DFT results

Compound  Symmetry  System  experiment  Functional  Computed bandgap [eV]
Na3GaF6  Fm-3m  -  -  GW (G0W0 from PBEsol)  9.74
LiAl  P6̄m2, no. 187  -  LiAl (NaTl type, Fd-3m): band gap 0 eV (metallic, no gap)  DFT-PBE  0.00
ScInAl2N4  P3m1  -  -  DFT-HSE06  2.72
GeSi₂N₄  Imma, no. 74  shear strain of +1.12% between the [010] and [001] directions  -  HSE06@PBE  3.15
MnP-type nickel monosilicide  Pnma, no. 62  pressurized to 15 GPa  NiSi (Pnma) at ambient pressure: band gap 0 eV (metallic, no gap)  DFT-PBE  0.00
CdSn5O6  P4mm  -  -  r2SCAN+D3(BJ)  0.00
CdS5  Pmn21  -  -  DFT (LDA)  0.76
GaW₄S₈  F4̄3m, no. 216  under biaxial strain of +1.5% in the (001) plane  -  DFT-PBE  0.00
HfGeO₄ (hafnium germanate)  Cmmm, no. 65  -  -  HSE06@PBE  3.43
Nb₃HfO₈  Pmmm, no. 47  under biaxial strain of -0.8% in the (001) plane  -  DFT-PBE  0.00
CdCsIBr₂  P4/mmm, no. 123  -  -  DFT-PBEsol  0.19
AlY₃O₆  R3, no. 146  -  -  DFT-r2SCAN  5.20